{"formula": "amorphous HfO2 with 6.7 OH per nm²", "case": "reaction O-H* + HfCl4 → O-HfCl3* + HCl at a full inhibitor layer of methanethiol (bound by MeSH + OH* → CH3S* + H2O; 3.3 per nm²), 1.19 nm² cell, gas at 10 Pa", "xc": "transition-state theory on r2SCAN+rVV10", "remark": "not checked against measurements; one patch of a glass that a learned potential made; with estimated vibrations", "log10 of the rate coefficient for desorption of the gaseous product in s⁻¹ at 250 °C": 10.6, "base-10 logarithm of the reactive sticking coefficient, 250 °C": 0.0}
{"formula": "bare TiN(100)", "case": "tricarbonyl(trimethylenemethane)ruthenium adsorbed on a full inhibitor layer of p-toluidine (bound by toluidine → C7H8N* + ½ H2; 5.6 per nm²), 1.78 nm² cell, gas at 10 Pa", "xc": "transition-state theory on rev-vdW-DF2//r2SCAN+rVV10", "remark": "not checked against measurements; its electronic state is in doubt; with estimated vibrations", "log10 θeq of the intact molecule at 250 °C, neglecting reactions": -11.5}